Calculated properties

According to PBEsol, MoSi2-type Ti2Pd [I4/mmm] (+2.25% shear strain between [100] and [001]) has an average DOS within approximately ±0.2 eV of the Fermi level of 0.621 states/eV per atom, a ⟨vF⟩ of 4.231 10⁵ m/s, an E_strained − E_unstrained of 2.186 meV per atom and a τ_shear of 2.067 GPa.

According to r²SCAN, discandium carbide [#164] (-1.5% biaxial strain in the (0001) plane) has an average DOS within approximately ±0.2 eV of the Fermi level of 0.731 states/eV per atom, a ⟨vF⟩ of 2.255 10⁵ m/s, an E_strained − E_unstrained of 6.515 meV per atom and a half-trace of the in-plane stress tensor (compression negative) of -4.022 GPa.

According to r²SCAN, Nb3C2 [#63] has an average DOS within approximately ±0.2 eV of the Fermi level of 0.381 states/eV per atom.

According to WC, Ti4O5 [#87] has an average DOS within approximately ±0.2 eV of the Fermi level of 0.439 states/eV per atom.